* LiTbO₂ (Pnma, #62), (100) surface plane, terminated by O over Tb, from the bulk band edges: r2SCAN meta-GGA (remark: 4f levels left out) E_vac − E_CBM 1.58 eV
* Mg₃Se₂S (Cc, #9), (010) surface plane, terminated by Mg₂SeS over Mg₂SeS, from the bulk band edges: r2SCAN+rVV10 E_vac − E_CBM 3.13 eV
* W3MoS8 (P-6m2), (0001) surface, ending in S over Mo, from the bulk band edges: r2SCAN+rVV10 E_vac − E_CBM 4.40 eV
* CuNbF₆ (Fm3̄m, #225), (111) surface plane, terminated by half a layer of Cu over 3 F, from the bulk band edges: r2SCAN meta-GGA E_vac − E_CBM 4.26 eV
* AgSnO(AsO₄) (C2/c, #15), (111̄) surface plane, terminated by O over Sn, from the bulk band edges: r2SCAN meta-GGA E_vac − E_CBM 5.18 eV
* Ba₂HfSnO₆ (Fm3̄m, #225), (110) surface plane, terminated by half a layer of O over Ba₂HfSnO₂, from the bulk band edges: HSE06 hybrid DFT E_vac − E_CBM 1.54 eV
* LuNb₆Cl₁₈ (R3̄, #148), (011̄2) surface plane, terminated by 2 Cl over Cl, from the bulk band edges: HSE06 hybrid DFT E_vac − E_CBM 4.78 eV
* Al₂BiAs (I4̄2d, #122), (001) surface plane, terminated by half a layer of Al over BiAs, from the bulk band edges: r2SCAN+rVV10 E_vac − E_CBM 4.02 eV
* orthorhombic magnesium silicon nitride (Pna2₁, #33), (110) surface plane, terminated by MgN over Mg, from the bulk band edges: HSE06 hybrid DFT E_vac − E_CBM 0.11 eV
* ordered Ge₀.₁₂₅Si₀.₈₇₅ (P4̄3m, #215), (110) surface plane, terminated by GeSi₃ over 4 Si, from the bulk band edges: HSE06 hybrid DFT E_vac − E_CBM 4.43 eV
* Cu₂SiS₃ (Cmc2₁, #36), (010) surface plane, terminated by Cu₂SiS₃ over Cu₂SiS₃, from the bulk band edges: HSE06 hybrid DFT E_vac − E_CBM 3.53 eV
* Zn4Se3S (P-43m), (100) surface, ending in half a plane of Zn over SeS, from the bulk band edges: HSE06 hybrid DFT E_vac − E_CBM 3.42 eV